DFT results

Y6RhPt5 (Immm); r2SCAN meta-GGA; reflectivity at 450 nm: 37 %; reflectivity at 550 nm: 48 %; reflectivity at 633 nm: 58 %; reflectivity at 650 nm: 59 %
TlSr2Si2 (No. 65); r2SCAN meta-GGA; free-carrier plasma energy without interband screening: 4.40 eV; minimum unscreened plasma energy over polarizations: 3.63 eV; lowest plasmon energy: 11.43 eV; plasmonic quality factor −ε_1/ε_2 at 633 nm: 0.03; opaque-surface solar absorptance α_sol: 50 %; visible light transmittance of a 10 nm film: 41 %
Au2PdMg3 (No. 123); r2SCAN meta-GGA; calculated SOC-corrected band gap: 0.00 eV
C22H16AgN2O8S8 (No. 2); r2SCAN+rVV10; Drude plasma energy ħΩ_p: 0.89 eV; RMS Fermi velocity: 2.45 ×10⁵ m/s; ρ_0 × λ: 157 ×10⁻¹⁶ Ω m²; smallest intraband plasma frequency: 0.11 eV; ω_p,max: 1.32 eV; resistivity–mean free path product along the best axis: 77.6 ×10⁻¹⁶ Ω m²